Simulation summary

Calculations on ZrTaSi in P-62m with HSE06 yield a lowest zone-center optical phonon frequency (negative if imaginary) of -166.8 cm-1.
Calculations on orthorhombic Li5NI2 in Immm with PET-OMAD-S+D3(BJ) (machine-learned potential) yield a lowest zone-center optical phonon frequency (negative if imaginary) of 61.28 cm-1.
Calculations on tetragonal Ir2CoAl4 in P4/mmm with MACE-MPA-0 (machine-learned potential) yield a lowest zone-center optical phonon frequency (negative if imaginary) of 96.26 cm-1.
Calculations on orthorhombic KNaTa2O6 in Amm2 (under biaxial strain of +4.5% in the (001) plane, other dimensions fixed) with PBEsol yield a lowest zone-center optical phonon frequency (negative if imaginary) of -246.8 cm-1, an average high-frequency dielectric constant of 5.271 and a polarization-averaged long-wavelength refractive index of 2.296.
Calculations on tetragonal Hf2Ir2Zn in P4/mbm with PET-OMat-S (machine-learned potential) yield a lowest zone-center optical phonon frequency (negative if imaginary) of -62.57 cm-1.
Calculations on rhombohedral Ba2AsBr in R-3m with PBEsol+D3(BJ) yield a lowest zone-center optical phonon frequency (negative if imaginary) of 84.61 cm-1.
With PET-MAD-S 1.6+D3(BJ) (machine-learned potential), we obtain for monoclinic Ge3Si3N8 in C2 a lowest zone-center optical phonon frequency (negative if imaginary) of 182.9 cm-1.
Calculations on perovskite RbUO3 with SevenNet-l3i5 (machine-learned potential) yield a lowest zone-center optical phonon frequency (negative if imaginary) of 98.53 cm-1.